InNbHf (space group I4mm); DFT-PBEsol; density of electronic states g(E) within roughly 0.2 eV on either side of the Fermi level: 1.071 states/eV per atom; average band velocity magnitude at EF: 2.417 10⁵ m/s; directionally averaged bare plasma frequency: 3.262 eV; ab-plane unscreened plasma frequency: 3.467 eV; c-axis unscreened plasma energy: 2.807 eV; orientation-averaged ρλ product: 13.51 10⁻¹⁶ Ω m²
MgPdCuGa (space group F-43m); GAM; density of electronic states g(E) within roughly 0.2 eV on either side of the Fermi level: 0.308 states/eV per atom; average band velocity magnitude at EF: 10.85 10⁵ m/s; G_VRH: 47.63 GPa; modulus of elasticity (Hill average): 122.6 GPa; elastic constant C11: 122.7 GPa; elastic constant C12: 82.47 GPa
TaNbSi₂C₄ (space group P3m1); DFT-PBEsol; density of electronic states g(E) within roughly 0.2 eV on either side of the Fermi level: 0.377 states/eV per atom
Al₂B₃As₃Sb₂ (space group Imm2), pressurized to 8 GPa; DFT-r2SCAN (remark: doubtful: the k-mesh, or the interpolation on it, may be too coarse); density of electronic states g(E) within roughly 0.2 eV on either side of the Fermi level: 0.166 states/eV per atom
WLuSr₂O₆ (space group C2/m); AM05; density of electronic states g(E) within roughly 0.2 eV on either side of the Fermi level: 0.332 states/eV per atom
Ni₂AuW (space group I4̄m2); r²SCAN+rVV10; density of electronic states g(E) within roughly 0.2 eV on either side of the Fermi level: 0.698 states/eV per atom; average band velocity magnitude at EF: 2.921 10⁵ m/s
TiZrSe₃Te (space group P3m1); r²SCAN+rVV10; density of electronic states g(E) within roughly 0.2 eV on either side of the Fermi level: 0.212 states/eV per atom
SnCu₂MgTe₄ (space group P4̄2m); DFT (LDA); density of electronic states g(E) within roughly 0.2 eV on either side of the Fermi level: 0.137 states/eV per atom
PbIn₃ (space group Pm3̄m); rSCAN (remark: doubtful); density of electronic states g(E) within roughly 0.2 eV on either side of the Fermi level: 0.384 states/eV per atom; average band velocity magnitude at EF: 10.65 10⁵ m/s
CuAu (space group Pm3̄m); DFT (LDA); density of electronic states g(E) within roughly 0.2 eV on either side of the Fermi level: 0.283 states/eV per atom; average band velocity magnitude at EF: 12.61 10⁵ m/s
TiTaSb (space group P4/nmm), keeping the HfTiSb lattice; DFT-r2SCAN; density of electronic states g(E) within roughly 0.2 eV on either side of the Fermi level: 0.656 states/eV per atom; directionally averaged bare plasma frequency: 4.124 eV; ab-plane unscreened plasma frequency: 4.690 eV; c-axis unscreened plasma energy: 2.651 eV; orientation-averaged ρλ product: 13.35 10⁻¹⁶ Ω m²; (ρλ)_ab: 10.40 10⁻¹⁶ Ω m²
MoTiC (space group R3̄m), keeping the TiNbC lattice; HISS; density of electronic states g(E) within roughly 0.2 eV on either side of the Fermi level: 0.584 states/eV per atom
In₂YTe₂S₂ (space group Cm); DFT-HSE06; density of electronic states g(E) within roughly 0.2 eV on either side of the Fermi level: 0.256 states/eV per atom
Zr₂SSeTe₂ (space group P3m1), keeping the Mo₂SSeTe₂ lattice; DFT-r2SCAN; density of electronic states g(E) within roughly 0.2 eV on either side of the Fermi level: 0.814 states/eV per atom
Al₄N₂PAs (space group Pmm2); r²SCAN+rVV10; density of electronic states g(E) within roughly 0.2 eV on either side of the Fermi level: 0.095 states/eV per atom
TiNi2Sn (space group Fm-3m); DFT-PBEsol; density of electronic states g(E) within roughly 0.2 eV on either side of the Fermi level: 0.654 states/eV per atom; average band velocity magnitude at EF: 3.122 10⁵ m/s